clinopyroxene ZnCaGe2O6 [C2/c] | DFT (r2SCAN) | theoretical Kane energy at the minimum direct band gap 0.00 eV
Ba3(BO3)2 [R-3c] | DFT (r2SCAN) | enthalpy of formation -3.02 eV/atom
ZnIn5O8 [F-43m] | a learned potential, at 300 K with vibrations, on a structure that the potential relaxed and DFT didn't | V(300 K) from an ML potential including phonons 13.31 A^3/atom
trigonal La2GeCl2 [P-3m1] | r²SCAN+rVV10 | theoretical density 4.86 g/cm3 | signed distance to the hull of all other phases (positive above) -12 meV/atom | cohesive energy per atom 5.04 eV/atom
Ta2Mn [I4/mmm] | DFT (r2SCAN) | a* − b* 1.4
rhombohedral SnIn4Te8 [R3m] | HSEsol | enthalpy of formation -0.28 eV/atom
orthorhombic SnZrO4 [Cmmm] | hybrid DFT (HSE06) | theoretical band gap 3.89 eV
RbLiTe [P4/nmm], (001) surface | r²SCAN+rVV10 | specific surface energy 0.20 J m-2
orthorhombic ordered Ba0.5Sr0.5PbO3 [Pmc21] | DD-RSH-CAM with spin-orbit coupling | theoretical bandgap difference (lowest direct − fundamental, DD-RSH-CAM) 0.00 eV
hexagonal AlHf4C3 [P63/mmc] | DFT (r2SCAN) | minimum over directions of the r2SCAN phonon-limited resistivity ρ at 300 K 14.70 micro-ohm cm | r2SCAN electrical resistivity anisotropy ratio (max/min) 4.61 | electrical resistivity due to phonon scattering at 77 K, calculated with Ziman's formula and the r2SCAN functional 2.71 micro-ohm cm | phonon-limited (1/ρ)(dρ/dT) at T = 300 K from r2SCAN 0.398 % per K | Drude relaxation time at 300 K (r2SCAN) 22.1 fs | plasma energy ħω_p (r2SCAN) 3.33 eV
monoclinic CuAgS3 [C2/c] | DFT (r2SCAN) | theoretical density 4.54 g/cm3 | signed distance to the hull of all other phases (positive above) 128 meV/atom | cohesive energy per atom 3.16 eV/atom | electronic density of states at the Fermi level N(E_F) 0.38 per eV per atom
BaIn2Te4 [Cccm] | a fit to the RPA's screening (on r²SCAN's bands) | screening parameter μ 1.12 Å⁻¹
monoclinic MoTaCa2O6 [P21/m] | r²SCAN+U, with HSE06's ε∞ | maximum zone-center phonon frequency with LO-TO splitting 816 cm-1 | maximum principal refractive index n_max 2.27
(111)-oriented cubic CdLa2O4 surface [Fd-3m] | DFT (r2SCAN) | valence band maximum below the vacuum level 3.90 eV
(0001)-oriented rhombohedral Ge3Te4 surface [R-3m] | r²SCAN+D4 | vacuum work function 4.89 eV
(110)-oriented monoclinic Ag2RuSc8 surface [C2/m] | DFT (r2SCAN) | vacuum work function 3.13 eV
Ag2InGaSe4 [I-4] | hybrid DFT (HSE06) | net magnetic moment μ 0.00 μB/atom
NaLiTe [Pnma], wavelength: 230, thickness: 2000, diameter: 80, bias: 5, gap: HSE06, bands: semilocal | a photodiode's simulation (drift-diffusion, with HSE06's gap and AMSET on r²SCAN's bands) | photodiode 3 dB bandwidth 2.09 GHz | quantum efficiency under 230 nm illumination 100 % | bandwidth-efficiency product (BEP) 2.09 GHz | photodiode saturation current density 139.2 A/cm²
Ba2Rh2Sn [C2/c] | the Boltzmann equation for a metal (r²SCAN, scaled by Ziman's formula, with PBEsol's spin-orbit correction) | ρ_ph(77 K) from Ziman's formula (r2SCAN, with any SOC correction) 26.92 micro-ohm cm
C36 MgNi2 [P63/mmc] | r²SCAN+rVV10 | enthalpy of formation -0.15 eV/atom [experimental value: formation enthalpy = -55.2 kJ/mol]
(001)-oriented orthorhombic Ta3Zr5Ba3LiO21 surface [Cmc21] | DFT (r2SCAN) | specific surface energy 1.12 J m-2
rhombohedral trinickel diselenide [R32] | DFT (r2SCAN) | enthalpy of formation -0.29 eV/atom [experimental value: formation enthalpy = -179.5 kJ/mol (298.15 K, direct reaction calorimetry)]
orthorhombic IrLaO3 [Pnma] | hybrid DFT (HSE06) | theoretical direct band gap 2.30 eV
orthorhombic La2SiP [Cmcm] | Boltzmann equation in r²SCAN | coherence fraction κ_C/(κ_P + κ_C) at 600 K from r2SCAN BTE calculations 2.36 % | mean phonon Γ/ω at 600 K (r2SCAN BTE) 2.34 %
orthorhombic Pd2Mo [Immm] | r²SCAN+rVV10 | average volume per atom 14.7 A^3/atom
BeHgGe2As4 [I-4] | r²SCANh | average volume per atom 22.2 A^3/atom
tetragonal Ca3BN3 [P4/mmm] | r²SCAN's bands fitted to HSE06's (with spin-orbit coupling) | energy gap E_g of the band structure used, at the HSE06+SOC level 1.41 eV
monoclinic BiSbTe3 [P2/m] | perturbation theory (r²SCAN) | AMSET input high-frequency relative permittivity 29.4
rhombohedral ZnCaTeS [R3m] | r²SCAN+rVV10 | elastic shear modulus 5 GPa | modulus of elasticity in tension 15 GPa
tetragonal RuTa4 [I4/m] | DFT (r2SCAN) | theoretical density 16.10 g/cm3 | signed distance to the hull of all other phases (positive above) 8 meV/atom | cohesive energy per atom 7.88 eV/atom | electronic density of states at the Fermi level N(E_F) 0.57 per eV per atom
trigonal Bi2Ca2Se5 [P-3m1] | hybrid DFT (HSE06) | theoretical band gap 1.81 eV
hexagonal TiZn2ON2 [P63mc] | r²SCAN, of the electrons alone, at long wavelengths | birefringence 0.062 | real part of the refractive index 2.471